First-principles data

Calculations on Be(In) in bixbyite indium sesquioxide (charge +1, spin 1, on the In site with 6 O at a mean 2.19 Å, about C1 symmetry, nucleus: In with 6 O at 2.12 to 2.27 Å, 2.23 Å from the atom with the most spin) with r2SCAN on HSE06 geometries (remark: a lower, rearranged state exists; the isotropic part lacks core polarization) yield an A_iso(¹¹⁵In) of -37.5 MHz and an anisotropic ¹¹⁵In hyperfine interaction constant b (A∥ = a + 2b) of -1.34 MHz.